Compound, Case, Method, Remark, Initial-state Zn 1s core-level binding energy shift relative to the Zn average in the defect-free film [eV], Initial-state zinc 1s core-electron binding energy minus that of the same atom without the defect [eV]
amorphous In-Zn-O with In:Zn = 1:3, "Zn atom (bonded to 5 O; to 4 O without the defect; 2.68 Å from the defect) at interstitial H (charge -1; as a hydroxyl; nearest metals Zn at 2.4 Å, Zn at 2.7 Å, Zn at 2.7 Å, In at 2.8 Å and In at 2.9 Å)", r2SCAN, "not checked against measurements; a learned potential made the glass; it may ionize in a larger cell; metals trap two of the electrons, and in HSE06 such forms are almost never as stable as charge +1; includes a lasting rearrangement of the glass; without the cell's charged background, about 0.2 eV higher per unit of positive charge; with the core hole its sign may differ", -0.25, -0.17